Computed values

We ran r2SCANh on CuTaO3 in No. 167 (remark: without LO-TO splitting) and found that its highest phonon wavenumber at q = 0 (without LO–TO splitting) is 879 cm⁻¹. We ran r2SCAN on Ba3Be4Si4B4O21 in No. 31 (remark: without LO-TO splitting) and found that its highest phonon wavenumber at q = 0 (without LO–TO splitting) is 1224 cm⁻¹. When ZrNbO3N in No. 14 is calculated with HSE06 (remark: without LO-TO splitting), the highest phonon wavenumber at q = 0 (without LO–TO splitting) is 839 cm⁻¹. We ran r2SCAN+rVV10 on KGaTe2 in No. 15 (remark: without LO-TO splitting) and found that its highest phonon wavenumber at q = 0 (without LO–TO splitting) is 233 cm⁻¹. When Zn3ZrTi2N6 in No. 9 is calculated with r2SCANh (remark: without LO-TO splitting), the highest phonon wavenumber at q = 0 (without LO–TO splitting) is 780 cm⁻¹. We ran r2SCAN on NaBaMgGaS4 in No. 82 (remark: without LO-TO splitting) and found that its highest phonon wavenumber at q = 0 (without LO–TO splitting) is 365 cm⁻¹. We ran r2SCANh on Pb2HfO4 in No. 135 (remark: without LO-TO splitting) and found that its highest phonon wavenumber at q = 0 (without LO–TO splitting) is 661 cm⁻¹. When bismuth sulfide in No. 62 is calculated with HSE06+D3 (remark: without LO-TO splitting), the highest phonon wavenumber at q = 0 (without LO–TO splitting) is 319 cm⁻¹. We ran r2SCAN on Si29C31 in Cm (remark: without LO-TO splitting) and found that its highest phonon wavenumber at q = 0 (without LO–TO splitting) is 964 cm⁻¹. We ran r2SCAN on Ruddlesden-Popper Sr3Hf2O7 in No. 36 (remark: without LO-TO splitting) and found that its highest phonon wavenumber at q = 0 (without LO–TO splitting) is 808 cm⁻¹. We ran r2SCANh on Li2TiMoO6 in No. 146 (remark: without LO-TO splitting) and found that its highest phonon wavenumber at q = 0 (without LO–TO splitting) is 923 cm⁻¹. When Fe5NbO10 in No. 2 is calculated with r2SCAN+U (remark: without LO-TO splitting), the highest phonon wavenumber at q = 0 (without LO–TO splitting) is 754 cm⁻¹. When ErReO5 in No. 20 is calculated with PBE0 (remark: without LO-TO splitting), the highest phonon wavenumber at q = 0 (without LO–TO splitting) is 1059 cm⁻¹. We ran r2SCAN on Hf3CO4 in Cmcm (remark: without LO-TO splitting) and found that its highest phonon wavenumber at q = 0 (without LO–TO splitting) is 830 cm⁻¹. We ran r2SCANh on RbLu7Ga6Si2O24 in No. 5 (remark: without LO-TO splitting) and found that its highest phonon wavenumber at q = 0 (without LO–TO splitting) is 1053 cm⁻¹. We ran r2SCAN on scandium tantalate in No. 88 (remark: without LO-TO splitting) and found that its highest phonon wavenumber at q = 0 (without LO–TO splitting) is 807 cm⁻¹.